1. Ba2Ag2Al3 [C2/m]: r²SCAN C11 63.3 GPa, C12 16.7 GPa, C13 20.1 GPa, C22 84.4 GPa, C23 22.4 GPa, C33 73.2 GPa
2. ammonium heptafluoroprotactinate [P21/c]: r²SCAN+rVV10 electron m* (∥ a) 19 m_0
3. ZnInCl3 [P1]: r²SCAN+rVV10 nearest-neighbour bond length d(Zn–Cl) 2.21 Å, nearest-neighbour bond length d(In–Cl) 2.98 Å
4. Pt2CuAg [R-3m]: r²SCAN interband imaginary permittivity ε″ at 3 eV 10, interband imaginary permittivity ε″ at 5 eV 5.2